Calculated properties

According to r2SCAN+rVV10, ZnBeTe₂ (zinc beryllium telluride) in P4̄m2 has a theoretical Eg^dir of 2.39 eV and a theoretical energy gap including spin-orbit interaction of 1.74 eV.
According to r2SCAN+rVV10, rutile-type CaBr2 in P42/mnm (remark: has imaginary modes; without LO-TO splitting) has a highest Γ-point phonon frequency of 212 1/cm.
According to r2SCAN+rVV10, SrHfTe₃ (strontium hafnium telluride) in C2/m (at 600 K) has a median group velocity of heat-carrying phonons along the direction of lowest thermal conductivity of 0.94 km s⁻¹ and a median relaxation time of heat-carrying phonons along the lowest-κ direction of 9.6 ps.
At the r²SCAN level, CuZn₂MnSe₄ (copper zinc manganese selenide) in I4̄2m (at 300 K) shows a wavenumber below which vibrational modes carry 50% of the heat current of 36 1/cm and a wavenumber below which vibrational modes carry 90% of the heat current of 85 1/cm.
At the r²SCAN level, Ba₃ZnIrO₆ (barium zinc iridium oxide) in C2/c (remark: In frozen waves, with the same functional and other k-points, the mode nearest to the one at 584 cm⁻¹ lies at 546, so that frequency is doubtful) shows a linear strain along a (%) per 1% increase in volume of 0.21, a Δb/b (%) per 1% ΔV/V of 0.24 and a linear strain along c (%) per 1% increase in volume of 0.55.
According to HSE, Al₃BC₃ in P6₃/mmc has an ε∞ of 5.99, an optical index n of 2.45, an optical birefringence of 0.472, an optical reflectivity at photon energies below Eg of 0.176 and a clamped-ion polarisability of 11.8 Å³ per formula unit.
At the HSE level, MoHoO₄F in P2₁/c shows an ε∞ of 3.36, an optical index n of 1.83, an optical birefringence of 0.047, an optical reflectivity at photon energies below Eg of 0.086 and a clamped-ion polarisability of 10.1 Å³ per formula unit.
According to r²SCAN, CaNb2O4 in Pbcm has an ε∞ of 7.92, an ionic permittivity of 3.74, an optical index n of 2.81, an optical birefringence of 1.146, an optical reflectivity at photon energies below Eg of 0.226 and a clamped-ion polarisability of 14.6 Å³ per formula unit.
At the r²SCAN level, KBi₂CuS₄ (potassium bismuth copper sulfide) in Cmc2₁ (remark: signs depend on the cell's orientation) shows an ionic contribution to the electro-optic coefficient r33 of 33.6 pm/V, an ionic contribution to the electro-optic coefficient r23 of 7.39 pm/V, an ionic contribution to the electro-optic coefficient r51 of 5.35 pm/V, an ionic contribution to the electro-optic coefficient r42 of 1.57 pm/V and an ionic contribution to the electro-optic coefficient r13 of -1.14 pm/V.
According to r2SCAN+U+rVV10, CrF₅ (chromium fluoride) in Pbcm has an average frequency weighted by the Cr partial VDOS of 398 1/cm and an average frequency weighted by the F partial VDOS of 335 1/cm.
According to r²SCAN, calcite-type InBO₃ has a Raman shift Δν̃ of the most intense peak of 358 1/cm, a percentage share of the strongest Raman line in the spectrum's area of 51, a Raman scattering efficiency S of the strongest mode of 28 ×10⁻⁹ per cm per sr, a sum of the scattering efficiencies of all Raman lines of 54 ×10⁻⁹ per cm per sr and a ⟨ε∞⟩ of 3.42.
At the r²SCAN level, Ge4TeSe3 in Pmn21 shows a refractive index na (E ∥ a) of 6.159, a refractive index for light polarized along the b axis of 5.156 and a refractive index for polarisation parallel to the c-axis of 5.032.